{"compound": "monoclinic P21/c Hf0.5Zr0.5O2 with 3.12% Si substitution on the cation sublattice and 3.12% uncompensated vacancies on the O sublattice", "system": "zero stress, one Zr16Hf15SiO62 special quasirandom structure (SQS)", "method": "LDA", "remark": "not checked against measurements", "shortest pseudocubic lattice parameter [Å]": 5.068, "median of the three pseudocubic lattice parameters [Å]": 5.160, "maximum pseudocubic lattice parameter [Å]": 5.213}
{"compound": "tetragonal Hf0.5Zr0.5O2 (P42/nmc) whose cation sites are 3.12% La and 3.12% Y and whose O sites are 1.56% vacant for charge compensation", "system": "zero stress, one Hf15Zr15LaYO63 special quasirandom structure (SQS)", "method": "r2SCAN", "remark": "not checked against measurements; the tetragonal cell is distorted, and is tetragonal only on average", "shortest pseudocubic lattice parameter [Å]": 5.117, "median of the three pseudocubic lattice parameters [Å]": 5.119, "maximum pseudocubic lattice parameter [Å]": 5.211}
{"compound": "HfO2 in the tetragonal P42/nmc structure with Eu replacing 6.25% of the cations, charge-balanced by vacancies on 1.56% of the O sites", "system": "zero stress, one Hf30Eu2O63 special quasirandom structure (SQS)", "method": "PBEsol", "remark": "not checked against measurements; the tetragonal cell is distorted, and is tetragonal only on average", "shortest pseudocubic lattice parameter [Å]": 5.086, "median of the three pseudocubic lattice parameters [Å]": 5.092, "maximum pseudocubic lattice parameter [Å]": 5.147}
{"compound": "monoclinic (P21/c) ZrO2 with Si on 6.25% of the cation sites", "system": "clamped to the polar phase's (111) plane at +2% biaxial strain, in its own lowest orientation, one quasi-random Zr30Si2O64 cell", "method": "r2SCAN", "remark": "not checked against measurements", "shortest pseudocubic lattice parameter [Å]": 4.991, "median of the three pseudocubic lattice parameters [Å]": 5.212, "maximum pseudocubic lattice parameter [Å]": 5.292}
{"compound": "P21/c monoclinic phase of Hf0.5Zr0.5O2 with Ti dopants occupying 6.25% of cation sites", "system": "coherent with the (111) plane of the polar phase at +3% biaxial strain, in its own most stable orientation, one SQS supercell (Hf15Zr15Ti2O64)", "method": "r2SCAN", "remark": "not checked against measurements", "shortest pseudocubic lattice parameter [Å]": 4.976, "median of the three pseudocubic lattice parameters [Å]": 5.158, "maximum pseudocubic lattice parameter [Å]": 5.328}
{"compound": "monoclinic (P21/c) HfO2 with Be on 3.12% of the cation sites and compensating vacancies on 1.56% of the O sites", "system": "clamped to the polar phase's (001) plane at +2% biaxial strain, in its own lowest orientation, one quasi-random Hf31BeO63 cell", "method": "r2SCAN", "remark": "not checked against measurements", "shortest pseudocubic lattice parameter [Å]": 5.107, "median of the three pseudocubic lattice parameters [Å]": 5.146, "maximum pseudocubic lattice parameter [Å]": 5.353}
{"compound": "monoclinic (P21/c) HfO2 with Yb on 6.25% of the cation sites and compensating vacancies on 1.56% of the O sites", "system": "stress-free, one quasi-random Hf30Yb2O63 cell", "method": "LDA", "remark": "not checked against measurements", "shortest pseudocubic lattice parameter [Å]": 5.067, "median of the three pseudocubic lattice parameters [Å]": 5.151, "maximum pseudocubic lattice parameter [Å]": 5.228}
{"compound": "tetragonal (P42/nmc) Hf0.5Zr0.5O2 with La on 6.25% of the cation sites and compensating vacancies on 1.56% of the O sites", "system": "clamped to the polar phase's (111) plane at -2% biaxial strain, in its own lowest orientation, one quasi-random Hf15Zr15La2O63 cell", "method": "r2SCAN", "remark": "not checked against measurements; the tetragonal cell is distorted, and is tetragonal only on average", "shortest pseudocubic lattice parameter [Å]": 5.121, "median of the three pseudocubic lattice parameters [Å]": 5.129, "maximum pseudocubic lattice parameter [Å]": 5.277}
{"compound": "HfO2 (monoclinic, P21/c)", "system": "in-plane cell vectors of the polar phase's (101) plane scaled by +1% biaxial strain, own orientation of lowest energy", "method": "r²SCAN+rVV10", "remark": "not checked against measurements; the monoclinic phase is strongly distorted", "shortest pseudocubic lattice parameter [Å]": 5.069, "median of the three pseudocubic lattice parameters [Å]": 5.122, "maximum pseudocubic lattice parameter [Å]": 5.527}
{"compound": "orthorhombic antipolar HfO2 (space group No. 61, Pbca) containing aluminum on 12.5% and niobium on 12.5% of its cation sites", "system": "zero stress, one Hf24Al4Nb4O64 special quasirandom structure (SQS)", "method": "LDA", "remark": "not checked against measurements", "shortest pseudocubic lattice parameter [Å]": 4.887, "median of the three pseudocubic lattice parameters [Å]": 4.956, "maximum pseudocubic lattice parameter [Å]": 5.118}
{"compound": "tetragonal (P42/nmc) phase of Hf0.5Zr0.5O2 with cation-site La on 6.25% of cation sites and anion-site F on 3.12% of anion sites", "system": "zero stress, one Hf15Zr15La2O62F2 special quasirandom structure (SQS)", "method": "r²SCAN+rVV10", "remark": "not checked against measurements", "shortest pseudocubic lattice parameter [Å]": 5.103, "median of the three pseudocubic lattice parameters [Å]": 5.122, "maximum pseudocubic lattice parameter [Å]": 5.219}
{"compound": "vacancy-compensated La-doped HfO2 (monoclinic, P21/c) with 12.5% La on cation sites and 3.12% vacancies on O sites", "system": "zero stress, one Hf28La4O62 special quasirandom structure (SQS)", "method": "PBEsol", "remark": "not checked against measurements", "shortest pseudocubic lattice parameter [Å]": 5.180, "median of the three pseudocubic lattice parameters [Å]": 5.226, "maximum pseudocubic lattice parameter [Å]": 5.328}
{"compound": "P21/c monoclinic phase of ZrO2 with Ti dopants occupying 25% of cation sites", "system": "zero stress, one Zr24Ti8O64 special quasirandom structure (SQS)", "method": "r2SCAN", "remark": "not checked against measurements", "shortest pseudocubic lattice parameter [Å]": 5.078, "median of the three pseudocubic lattice parameters [Å]": 5.131, "maximum pseudocubic lattice parameter [Å]": 5.306}
{"compound": "orthorhombic antipolar Hf0.5Zr0.5O2 (space group No. 61, Pbca) containing cerium on 6.25% of its cation sites", "system": "coherent with the (001) plane of the polar phase at -2% biaxial strain, in its own most stable orientation, one SQS supercell (Hf15Zr15Ce2O64)", "method": "LDA", "remark": "not checked against measurements", "shortest pseudocubic lattice parameter [Å]": 4.924, "median of the three pseudocubic lattice parameters [Å]": 5.111, "maximum pseudocubic lattice parameter [Å]": 5.219}
{"compound": "barium-doped ZrO2, antipolar orthorhombic phase (Pbca), 9.38% of cation sites doped, 4.69% of oxygen sites vacant as compensation", "system": "zero stress, one Zr29Ba3O61 special quasirandom structure (SQS)", "method": "LDA", "remark": "not checked against measurements", "shortest pseudocubic lattice parameter [Å]": 5.019, "median of the three pseudocubic lattice parameters [Å]": 5.142, "maximum pseudocubic lattice parameter [Å]": 5.239}
{"compound": "monoclinic (P21/c) Hf0.5Zr0.5O2 with Al on 6.25% of the cation sites, Si on 3.12% of the cation sites and compensating vacancies on 1.56% of the O sites", "system": "stress-free, one quasi-random Zr15Hf14Al2SiO63 cell", "method": "PBEsol", "remark": "not checked against measurements", "shortest pseudocubic lattice parameter [Å]": 5.104, "median of the three pseudocubic lattice parameters [Å]": 5.135, "maximum pseudocubic lattice parameter [Å]": 5.301}